DFT results

- HgSn4S2Te3 [I4mm], at 1 GPa: LDA calculated E_gap 0.0 eV
- Co4GePb [P-6m2]: PBE near-Fermi-level density of states (DOS, window half-width ≈ 0.2 eV) 1.692 states/eV per atom, spin polarisation of the electronic states near the Fermi level -61.97 %
- GdVO4 [I41/amd], +2% biaxial strain in the (110) plane, other dimensions held: LAK reciprocal of the direction-averaged inverse hole effective mass 5.197 m_0, maximum site-projected spin moment 6.704 μ_B
- Nb5SiC6 [P31m]: r2SCAN V/N 13 Å3/atom